Simulation summary

Task: estimate the LDA result for a neutral missing Zn atom in hexagonal ordered Mg0.875Zn0.125 in P-6m2, hexagonal (48-atom cell) (remark: doubtful).
Answer: density of states within about 0.4 eV of the Fermi level 0.335 states/eV per atom

Task: estimate the PBEsol result for a neutral Hg vacancy in MgCd2HgS4 in Pm (32-atom cell, from the pure elements) (remark: doubtful).
Answer: formation energy 3.28 eV

Q: What does HSE06 give for monoclinic GdGa3O6 in C2/m, monoclinic?
A: The net magnetic moment is 0.70 μB/atom.

Q: What does HSE06 give for trigonal SnGeTe3 in P-31m, trigonal?
A: The density of states within about 0.2 eV of the Fermi level is 0.324 states/eV per atom.

Task: estimate the HSE06 result for orthorhombic TiHf6Zr2 in Amm2, orthorhombic.
Answer: volume 21.9 Å³/atom

Q: What does PBEsol give for a neutral native Rb interstitial in monoclinic RbKSe5 in Cm, monoclinic (28-atom cell, from the pure elements)?
A: The formation energy is -0.04 eV.

Q: What does BEEF-vdW give for Bi substituting for Ge (4-fold site) in Y2Pd4GaGe3 in C222 (1 in 9) (remark: doubtful: it includes the strain energy of another functional's geometry)?
A: The substitution energy is 0.96 eV.

Q: What does HSE06 give for the (001) face of monoclinic ordered Cd0.5Zn0.5GeO3 in C2/c, monoclinic (10.6 Å film)?
A: The electron affinity is 4.49 eV.

Q: What does PBEsol give for BeIn2SiN4 in I-42m?
A: The mean electron effective mass is 0.19 m_e.

Task: estimate the r2SCAN result for Mn substituting for Ti (next to 1 Rh and 12 Ti) in Ti5Rh in P4/mmm (1 in 20).
Answer: density of states within about 0.4 eV of the Fermi level 1.133 states/eV per atom

Q: What does r2SCAN+D3(BJ) give for the (100) face of orthorhombic Sr2IrO3 in Immm, orthorhombic (3.6 Å film)?
A: The density of states within about 0.2 eV of the Fermi level is 0.458 states/eV per atom.

Q: What does HSE06 give for a neutral Fr antisite on the Rb site in rhombohedral FrRb2Ag3Sb2 in R-3m, rhombohedral (32-atom cell)?
A: The theoretical widest gap near the Fermi level is 1.688 eV and the theoretical gap between filled and empty levels is 1.688 eV.

Task: estimate the WC result for the (100) face of tetragonal Li2BaAs2 in I4/mmm, tetragonal (13.5 Å film).
Answer: electron affinity 2.55 eV

Q: What does HSE06 give for orthorhombic ordered Be2Hf0.25Zr0.75 in Fmmm, orthorhombic?
A: The theoretical band gap is 0.00 eV.

Q: What does LDA give for tetragonal ordered Mg0.5Zn0.5Si0.5Ge0.5P2 in I-4, tetragonal (remark: doubtful: it includes the strain energy of another functional's geometry)?
A: The formation energy is -0.30 eV/atom.

Task: estimate the HISS result for the (110) face of tetragonal Fe5CoNi4 in P4/m, tetragonal (7.9 Å film) (remark: doubtful: it includes the strain energy of another functional's geometry).
Answer: surface energy 1.86 J/m2